Simulation summary

Calculations on ordered Sc0.5Al0.5N [R-3m, rhombohedral] (-2.4% strain along the [11-20] axis, no transverse cell relaxation) with HSE06 yield a calculated energy gap of 1.8 eV. Calculations on Li3CrMo2O6 [C2/m, monoclinic] with PBEsol+DMFT (remark: not the ground state) yield a max. long-lived d moment (PM state) of 2.386 μ_B and a maximum equal-time d-shell moment of 2.652 μ_B. With PBEsol, we obtain for ordered Ga0.4Al0.6P0.8As0.2 [Imm2, orthorhombic] a static dielectric constant ε_0 of 12. Calculations on Na2AgInSe2 [P-6m2] (on the lattice of Na2AgAuSe2) with PBEsol yield an average DOS within approximately ±0.2 eV of the Fermi level of 0.278 states/eV per atom. With r2SCAN, we obtain for ScTa2Ru3 [P4/mmm, tetragonal] (keeping the LaTa2Ru3 lattice) a product of resistivity and electron mean free path along the c direction of 8.979 10⁻¹⁶ Ω m². With rev-vdW-DF2, we obtain for LaPdGeP [P4/nmm] a ΔE_f of -1.0 eV per atom. With r2SCAN, we obtain for FrRb2H3 [P-3m1, trigonal] a calculated energy gap of 2.7 eV. Calculations on C40 VSi2 [P6222] (+1.5% shear strain between [11-20] and [1-100]) with r2SCAN (remark: without LO-TO splitting) yield an ω_max(Γ) of 429 cm⁻¹. Calculations on LiMgTeI [P3m1, trigonal] with PET-OMAD-S (machine-learned potential) (remark: without LO-TO splitting) yield an ω_max(Γ) of 288 cm⁻¹. With PET-OMAD-S (machine-learned potential), we obtain for ordered CdCuS1.75Se0.25 [P3m1, trigonal] (remark: without LO-TO splitting) an ω_max(Γ) of 312 cm⁻¹. With LDA, we obtain for 3R-WS2 [R3m] (+2.4% uniaxial strain along [11-20]) a strain energy of 7.065 meV/atom and an applied uniaxial stress (σ > 0 for tension) of 5.452 GPa. With MACE-MPA-0 (machine-learned potential), we obtain for PbB2HfSe6 [R-3, rhombohedral] a Hill shear modulus of 16.04 GPa, an E_VRH of 42.66 GPa, an elastic modulus C11 of 77.89 GPa, an elastic modulus C12 of 35.22 GPa, an elastic modulus C13 of 29.19 GPa and an elastic modulus C33 of 47.90 GPa.